Calculated properties

harmonic transition-state theory on RPBE//rev-vdW-DF2 predicts that the dissociation of adsorbed Ti(CH3)2 into adsorbed Ti(CH3) and CH3 on Si-terminated C49 TiSi2(021) (lattice parameters a < c < b) (remark: a bond is so stretched that an adsorbate may be little more than its pieces) has a log10 k_fwd (s⁻¹) at 200 °C of 12.8, a log10 k_fwd (s⁻¹) at 300 °C of 12.7 and a log10 k_fwd (s⁻¹) at 400 °C of 12.7.
binary-encounter-Bethe (BEB) theory on Hartree-Fock orbitals with an ωB97M-V threshold gives gaseous AsHBr (name: bromohydridoarsenic) (remark: this method missed its lab check) a maximum total ionisation cross section by electron impact of 8.50 Å².
r2SCAN predicts that the recoil ejection of TiCl from the surface of initially clean TiN(100) surface with Cl added to a coverage of 1.4 × 10¹⁴ cm⁻² (TiCl launched as a whole along the outward normal, its Ti having 5 bonds to surface N and lying 2.35 Å below the outermost atom, 0.71 nm² surface cell, T = 0 K) has a ⟨d(Ti-N)⟩ to the surface before the kick of 2.15 Å, a d(Ti-Cl) within the group, prior to the kick of 2.35 Å, a total QTAIM charge of the group prior to recoil of 1.18 e, an initial Bader charge of the Ti recoil atom of 1.89 e and a mean partial charge from Bader analysis on the nitrogen attached to it before momentum transfer of -1.71 e.
HSE06 on r2SCAN+rVV10 geometries gives Pbcn-phase Hf0.5Zr0.5O2 with Sn substituting 6.25% of the cations (in-plane lattice fixed to the polar phase's (111) plane at +2% biaxial strain, most stable orientation of this phase, one Hf15Zr15Sn2O64 special quasirandom structure) (remark: not checked against measurements) a computed band gap E_g (counting any defect levels) of 5.90 eV.
one-shot HSE06 on r2SCAN+rVV10 orbitals and geometries predicts that a slab model of the tetragonal HfO2 (101) surface (P42/nmc, free-standing, 5 cation layers) (3.6 × 3.6 × 5.2 Å cell setting, surface peroxide formed by adding 4 O per face per 45 Å² cell) (remark: not checked against measurements; it may have no barrier to the lower form; only metastable) has a γ_surf (mean of both faces, relative to the crystal and free O2 at 0 K) of 2.28 J/m².
r2SCAN gives Mg-doped polar orthorhombic ZrO2 (Pca2₁) with Mg on 6.25% of cation sites and charge-compensating vacancies on 3.12% of O sites (biaxially strained (+2%) (001) film, single Zr30Mg2O62 SQS, coherent polarization reversal through the tetragonal structure) (remark: not checked against measurements; the tetragonal structure is distorted) a polarisation switching barrier of 12.8 meV per formula unit, an end-point energy difference of the switching path (final minus initial) at fixed dopant arrangement of 2.5 meV per formula unit and a ferroelectric polarization P_s along c, half of the total reversal 2P_s of 34.9 μC cm⁻².
TASK predicts that O-vacancy defect near the interface between HfO2 and GaAs(110) (2.0 Å deep in a-HfO2 from interface 1 (top (110) surface of GaAs), 3-fold Hf-coordinated site) (remark: one site in one model; a metastable level in HSE06; the glass itself may hold the carrier; the same calculation in HSE06 missed its lab check) has a trap energy E_T − E_V for the 0/-1 transition, with respect to the GaAs valence band of 1.48 eV.
r2SCAN+rVV10 gives hexagonal wurtzite Zn0.67Mg0.33O having Li on 4.17% of its cation sites and compensating vacancies on 2.08% of its O sites (σ = 0, Zn30Mg16Li2O47 SQS (one configuration), homogeneous P reversal, wurtzite → h-BN-like → inverted wurtzite) a V/N_cation at the transition state of 22.62 Å³, a transition-state c/a ratio of 1.351 and a computed band gap E_g (at the transition state) of 1.96 eV.
r2SCAN+rVV10//rev-vdW-DF2 predicts that the reaction Pt(CH3)3Cp(g) + 8 N2H4(g) → Pt(s) + 8 HCN(g) + 7 H2(g) + 8 NH3(g) (remark: this method missed its lab check, putting depositions too far uphill) has a ΔE_rxn (electronic) of 2.02 eV, a Δ_rG at 200 °C, p_i = 1 bar for every gas of -9.62 eV, a Δ_rG at 300 °C, p_i = 1 bar for every gas of -11.57 eV and a Δ_rG at 400 °C, p_i = 1 bar for every gas of -13.54 eV.
DD-PBE0 on HSE06 geometries gives Cr on Ge's site in rutile GeO2 (P42/mnm) (charge -1, spin 3/2, about D2h symmetry, nucleus: O with 3 Ge at 1.86 to 1.92 Å, 3.46 Å from the atom with the most spin, mean of 4 alike) a ¹⁷O isotropic hyperfine coupling constant of -0.99 MHz, a ¹⁷O anisotropic HFCC A_aniso (A∥ = A_iso + 2A_aniso) of -0.26 MHz, a ¹⁷O NQCC of 7.94 MHz and a spin-up minus spin-down electron count in the atom's Voronoi cell of 0.002 electrons.
r2SCAN predicts that Sc-doped wurtzite Zn0.67Mg0.33O with Sc on 4.17% of cation sites and charge-compensating vacancies on 2.08% of cation sites (zero external stress, single Zn29Mg16Sc2O48 SQS cell, lowest-lying free (unconstrained) switching path found, 48-f.u. cell) (remark: not checked against measurements) has a polarisation switching barrier of 28.3 meV per formula unit.
r2SCAN gives monoclinic ZrO2, space group P21/c, doped with strontium (6.25% of cation sites) and containing 3.12% compensating oxygen vacancies (in-plane lattice fixed to the polar phase's (001) plane at -2% biaxial strain, most stable orientation of this phase, one Zr30Sr2O62 special quasirandom structure) (remark: not checked against measurements) a total energy difference with respect to the Pca2_1 ferroelectric film of -0.1 meV per formula unit.
r2SCAN-D4//ωB97X-D3(BJ) predicts that the gas-phase dissociative ionization e⁻ + SbCl2(NEtMe) → SbCl2⁺ + NEtMe + 2 e⁻ (remark: not checked against measurements) has a thermochemical threshold E_th(0 K) of 10.49 eV.
optB88-vdW//rev-vdW-DF2 gives SiH3SiH2 adsorbed on the Si-terminated NbSi2(10-12) surface pre-covered by 5.2 I nm⁻² (1.53 nm² of surface per periodic cell) (remark: the same calculation in rev-vdW-DF2 missed its lab check on clean surfaces; the layer rearranges into a higher form than its reference, and a lower one may exist) a formation energy w.r.t. SiH4(g) + H2(g) of -0.77 eV.
RPBE//rev-vdW-DF2 predicts that F loss from MoF6* to give MoF5* and F* on the Si-terminated (110) facet of Mo3Si already carrying 7.4 Cl adatoms per nm² (1.35 nm² of surface per periodic cell) (remark: the layer rearranges into a higher form than its reference, and a lower one may exist; it binds differently on the clean surface; the top lies below the separated reactants or products) has a ΔE_a,app (covered − clean), with gas-phase reference states of 0.66 eV.
transition-state theory on PBEsol gives a lone W adatom on the Cr-alloyed Ta(110) surface, with Cr in 25% of top-layer sites (remark: not checked against measurements; the added element's arrangement is assumed; the prefactor is assumed, and may be tenfold off) a single-path rate of place exchange between adatom and surface atom at 25 °C of 34 s⁻¹, a single-path rate of place exchange between adatom and surface atom at 100 °C of 5000 s⁻¹, a single-path rate of place exchange between adatom and surface atom at 250 °C of 1.5e+06 s⁻¹ and a single-path rate of place exchange between adatom and surface atom at 400 °C of 3.5e+07 s⁻¹.
r2SCAN on HSE06 geometries predicts that N on O's site next to Ta on Zr's site in monoclinic ZrO2 (P21/c) (charge +1, spin 1/2, on the O site with 3 Zr at a mean 2.09 Å, about C1 symmetry, nucleus: Ta with 6 O at 1.93 to 2.20 Å and 1 N at 2.03 Å, part of the defect, 2.03 Å from the atom with the most spin) (remark: transition-metal guests' couplings missed their lab check; this charge is never the stable one; the isotropic part lacks core polarization; in a test radical the isotropic part was over 25% off the all-electron value) has a dipolar hyperfine coupling constant of ¹⁸¹Ta (T in A∥ = a_iso + 2T) of -3.50 MHz.
LDA + Kubo-Greenwood on PBEsol geometries predicts that randomly placed Hf atoms on Ru sites in Ru (ruthenium metal) (No. 194) (mean over directions with stationary atoms, 3.1 defects for every 100 sites of the host lattice) has a ρ_0 of 13.1 micro-ohm cm and a concentration-normalised residual resistivity of the defects of 4.2 μΩ cm per % of sites.
r2SCAN predicts that an O atom (bonded to 2 In and 2 Zn; 3.60 Å from the defect) at interstitial H (charge +1; as a hydroxyl; nearest metals Zn at 2.4 Å, Zn at 2.4 Å, Zn at 2.5 Å, Zn at 2.6 Å and In at 2.8 Å) in amorphous In-Zn oxide (In:Zn = 1:2) (remark: not checked against measurements; a learned potential made the glass; without the cell's charged background, about 0.2 eV higher per unit of positive charge; with the core hole its sign may differ) has an initial-state contribution to the O 1s binding energy shift from the average over O atoms in the defect-free film of 0.14 eV and a ΔE_B(O 1s, initial state) with respect to the same site in the defect-free cell of 0.11 eV.
binary-encounter-Bethe (BEB) theory on G0W0 levels//ωB97X-D3(BJ) gives gaseous BH3 (name: borane) (remark: not checked against measurements) a position of the maximum in the electron ionisation cross-section of 66 eV.
rev-vdW-DF2 predicts that the reaction Si3H8* + I* → SiH3SiH2SiH2* + HI* on Si-terminated tetragonal MoSi2(112) precovered with 5.6 I per nm² (1.24 nm² cell) (remark: this method missed its lab check on clean surfaces' barriers; the barrier may be far too high, as the path may not begin at the reactant's lowest pose; the surface itself rearranges; the layer rearranges into a higher form than its reference, and a lower one may exist; the search may have missed a lower arrangement of the layer) has a ΔE_a,app (covered − clean), with gas-phase reference states of 1.36 eV.
HSE06 gives an O vacancy (charge +1; the missing O was bonded to 1 Ga and 2 Zn; nearest metals Ga at 1.6 Å, Zn at 1.7 Å, Zn at 2.6 Å, Ga at 3.0 Å and Zn at 3.7 Å) in amorphous In-Ga-Zn oxide (In:Ga:Zn = 1:3:6) (remark: not checked against measurements; a learned potential made the glass) a ΔE vs. the mean of the q+1 and q−1 charge states (state q never stable if ΔE > 0) of 0.58 eV.
rev-vdW-DF2 predicts that an ordered monolayer of the carboxylic acid C13H26O2 (R-COOH → RCOO* + ½ H2, R = dodecyl) on bare Mo2N(001) in its β phase (3.69 molecules per square nanometre, with 2 in the computational cell) (remark: this kind of calculation missed its lab check; r2SCAN+rVV10's magnetism here may be an artefact; such changes were mostly too negative) has a change in work function after coating (Δφ) of -0.96 eV.
PBEsol ΔSCF on r2SCAN+rVV10 geometries predicts that a Zr atom (in a molecule with no bond to the surface; bonded to 3 N and 5 C) of intact adsorbed ZrCp(NMe2)3 on hydroxylated (0001) surface of α-Al2O3 with a bridging OH density of 15.3 nm⁻² (coverage = 0.73/nm2) (remark: not checked against measurements; less sure for a transition metal in a compound) has a Zr 3d5/2 chemical shift relative to Zr bonded to 3 N and 5 C in gaseous cyclopentadienyltris(dimethylamido)zirconium of -0.87 eV.
r2SCAN-D4//ωB97X-D3(BJ) predicts that the gas-phase dissociative ionization e⁻ + Y(NH2)(NEtMe)2 → Y(NH2)(NEtMe) + NEtMe⁺ (rearranged) + 2 e⁻ (remark: not checked against measurements) has a thermochemical threshold E_th(0 K) of 8.67 eV.
PBEsol ΔSCF on HSE06 geometries gives an O atom (bonded to 3 Si at 1.75 to 1.76 Å; 4.2 Å from the defect's centre; 3.1 Å into the amorphous SiO2 from the interface at the Si face (0001) of 4H-SiC) at an O vacancy (charge +1; spin moment 1 μB; 5.4 Å into the amorphous SiO2 from the interface at the C face (000-1) of 4H-SiC) in a stack of nitrided SiO2 on the (0001) and (000-1) faces of 4H-SiC (remark: atoms' shifts narrowly missed their lab check; one small model of the interface; the carrier is trapped on other atoms nearby) a final-state component of the O 1s CLS vs. the same atom in the defect-free cell of -0.07 eV.
LDA predicts that (Na, Ta) co-substituted perovskite SrTiO3 (4 Na on Sr sites and 4 Ta on Ti sites per 8 formula units) (one quasirandom arrangement, vanishing stress tensor, sp. gr. P1, pseudocubic directions labeled so that a ≤ b ≤ c) (remark: not checked against measurements) has a unit-cell edge length a of 3.846 Å, a b lattice parameter of 3.868 Å, a c-axis lattice constant of 3.893 Å and a cell volume per formula unit of 57.90 Å³.
LAK ΔSCF on r2SCAN geometries predicts that an O atom (neighbours In at 2.06 Å (which has 5 O), In at 2.08 Å (5 O), In at 2.08 Å (5 O); 2.52 Å from the defect) at an O vacancy (charge +2; the missing O was bonded to 4 In; nearest metals In at 2.4 Å, In at 2.4 Å, In at 2.4 Å, In at 2.5 Å and In at 3.1 Å) in amorphous In2O3 (remark: not checked against measurements; a learned potential made the glass; without the cell's charged background, about 0.2 eV higher per unit of positive charge) has an O 1s chemical shift in binding energy, referenced to the average of all O sites in the defect-free film of 0.24 eV.
LDA on r2SCAN+rVV10 geometries predicts that (0001)-oriented wurtzite Al0.67Sc0.33N between shorted (110)-oriented tungsten electrodes (8 cation planes thick, ordered alloy with zigzag chains of the rarer cation, bcc W strained to fit the film, abrupt single-domain model, with 1/3 N removed for each outermost cation at its top interface, polarized away from the top interface) (remark: the same calculation in HSE06 missed its lab check) has a Φ_n (P pointing away from the interface) of 0.70 eV, an electron injection barrier at the electrode to which the polarization points of 1.16 eV, a p-type Schottky barrier with polarisation pointing away from the interface of 2.09 eV and a hole barrier height for polarization directed toward the interface of 1.63 eV.
CCSD(T)//ωB97X-D3(BJ) gives the gas-phase dissociative electron attachment e⁻ + RhCp(NH3) → Rh(NH3)⁻ (as loosely held pieces) + Cp (remark: not checked against measurements) a thermochemical threshold E_th(0 K) of 3.12 eV.
r2SCAN gives a Ga atom (bonded to 4 O; 3.98 Å from the defect) at an O vacancy (charge 0; the missing O was bonded to 3 Ga; nearest metals Ga at 1.6 Å, Ga at 1.8 Å, Ga at 2.1 Å, Ga at 3.1 Å and Ga at 3.3 Å) in amorphous Ga2O3 (remark: not checked against measurements; a learned potential made the glass; with the core hole its sign may differ) an initial-state contribution to the Ga 1s binding energy shift from the average over Ga atoms in the defect-free film of 0.11 eV and a ΔE_B(Ga 1s, initial state) with respect to the same site in the defect-free cell of 0.17 eV.
HSE06-D3(BJ)//r2SCAN+rVV10 with a ωB97M-V cluster correction gives the reaction Si-H* + Ti(OMe)4 → Si-Ti(OMe)3* + MeOH (ligand exchange on a hydrogen-ended surface) on H-saturated Si(100)-2×1 (two H per dimer, one on each Si) (calculated in a cell of 1.18 square nanometers) (remark: not checked against measurements) a reactant E_ad (negative for exothermic adsorption) of -0.62 eV, an E_rxn (non-interacting reactants to non-interacting products) of 0.48 eV, a ΔE (separated reactants → adsorbed products, before desorption) of -0.14 eV and a ΔE for desorption of the volatile product of 0.62 eV.